Simulation summary

Task: estimate the DFT (PBE) result for the Zr2PtNi(010) surface (P21/m, no. 11) (6.3 Å film).
Answer: computed band gap 0.0 eV

Task: estimate the DFT (PBE) result for Mg8S6SeTe (Cm).
Answer: computed band gap 1.9 eV